DFT results

| Crystal | Symmetry | Case | Method | Remark | Result |
|---|---|---|---|---|---|
| Zn₄NbTi | F-43m, cubic | neutral titanium antisite on the niobium site, periodic cell with 24 atoms | HSE06 | - | density of states within about 0.4 eV of the Fermi energy 0.761 states/eV per atom |
| Ca2ZrPd9 | P4/mmm | - | PBEsol | - | density of states within about 0.4 eV of the Fermi energy 0.690 states/eV per atom |
| SnGe₁₁ | C222, orthorhombic | - | PBEsol | - | density of states within about 0.4 eV of the Fermi energy 0.055 states/eV per atom |
| Ni₄CoFe₂ | R3m, rhombohedral | - | PBEsol | - | density of states within about 0.4 eV of the Fermi energy 1.267 states/eV per atom; degree of spin polarisation around EF -43.70 %; largest single-site spin moment (m_max) 2.397 μ_B |
| CuPd₂Y₃ | P-3m1, trigonal | lithium substitutional on palladium (site 3 of 3), substituted fraction x = 1/12 | PBEsol | - | density of states within about 0.4 eV of the Fermi energy 0.688 states/eV per atom |
| TaWCr2 | P4/mmm | - | PBEsol | - | density of states within about 0.4 eV of the Fermi energy 0.614 states/eV per atom; polycrystalline shear modulus in the Voigt-Reuss-Hill approximation 112.6 GPa; Hill Young's modulus EH 296.8 GPa; single-crystal elastic constant C11 411.7 GPa; single-crystal elastic constant C12 236.0 GPa; single-crystal elastic constant C13 165.5 GPa |
| Mo₂TaSi₆ | C222, orthorhombic | - | PBEsol | - | density of states within about 0.4 eV of the Fermi energy 0.271 states/eV per atom |
| YSc5C2 | C2/m | - | r2SCAN+SOC | - | density of states within about 0.4 eV of the Fermi energy 0.972 states/eV per atom; energy relative to the composition-weighted average of Y₃C and Sc₃C in their Immm forms 21.52 meV atom⁻¹ |
| Sn₃Ta₂Se₁₀ | P-1, triclinic | indium substitutional on tin (site 1 of 2), substituted fraction x = 1/6 | LDA | - | density of states within about 0.4 eV of the Fermi energy 0.318 states/eV per atom |
| NiAu3 | P4/mmm | neutral Au vacancy (13-fold site), 32-atom cell | PBEsol | doubtful: the average over energy may be far from the value at the Fermi level itself, and can even change the other way | density of states within about 0.4 eV of the Fermi energy 1.063 states/eV per atom |
| Mo₃V₅ | P4/mmm, tetragonal | - | vdW-DF3-opt1 | - | density of states within about 0.4 eV of the Fermi energy 1.106 states/eV per atom |
| PdZrSb | Pnma, orthorhombic | neutral zirconium antisite on the palladium site, periodic cell with 24 atoms | r2SCAN+SOC | - | density of states within about 0.4 eV of the Fermi energy 0.538 states/eV per atom |
| Mo₂Nb₄Si₃Ge | Amm2, orthorhombic | - | HSE06 | - | density of states within about 0.4 eV of the Fermi energy 0.465 states/eV per atom; energy relative to the composition-weighted average of Nb₂MoSi₂ and Nb₂MoGe₂ in their P4/mbm forms 0.526 meV atom⁻¹ |
| BiSc₅Te₄ | C2/m, monoclinic | phosphorus substitutional on tellurium (site 1 of 2), substituted fraction x = 1/12 | r2SCAN | - | density of states within about 0.4 eV of the Fermi energy 0.605 states/eV per atom |
| Al₆Ni₃CoRu₂ | P4mm, tetragonal | neutral nickel-site vacancy (next to 8 Al, 1 Co and 5 Ni), periodic cell with 48 atoms | r2SCAN+rVV10 | - | density of states within about 0.4 eV of the Fermi energy 0.412 states/eV per atom |
| Bi₂Ag₅O₆ | P-31m, trigonal | - | rev-vdW-DF2 | - | density of states within about 0.4 eV of the Fermi energy 0.278 states/eV per atom |